DFT results

MnCoAlSi (F-43m) (+0.75% uniaxial strain along [111]) was studied in PBE, where its V/N equals 11.2 Å3/atom.

Sc2GaAlS6 (R3) (+2% uniaxial strain along [0001], other dimensions held) was studied in PET-OMAD-S+D3(BJ) (machine-learned potential), where its strain energy equals 2.875 meV/atom and its longitudinal stress in uniaxial tension (+) or compression (−) equals 2.427 GPa.